r2SCAN predicts that monoclinic KInSb (space group C2/m) has a volume of 36.5 Å³ per atom.
SOGGA gives hexagonal Ti₂GaN (space group P6₃/mmc) a formation energy of -1.37 eV per atom.
r2SCAN gives YAuO2 (space group P63/mmc) a calculated band gap of 3.08 eV.
HSE06 predicts that tetragonal SrSnN₂ (space group I4̄2d) has a volume of 17.0 Å³ per atom.
PBEsol+DMFT gives orthorhombic Pd₃Ag₂Sb (space group Cmmm) a calculated band gap of 0.00 eV.
r2SCAN+rVV10 predicts that trigonal NaLaNiCuAs₂ (space group P3m1) (1 + 1 superlattice) has a volume of 19.9 Å³ per atom.
HISS predicts that hcp Au (space group P6₃/mmc) has a bulk modulus of 149 GPa. Experimentally, Au (Fm-3m) has a bulk modulus of 173.2 GPa (298 K, isothermal).
PBEsol gives tetragonal BaSrHgSn (space group P4/mmm) (2 + 2 superlattice) a formation energy of -0.62 eV per atom.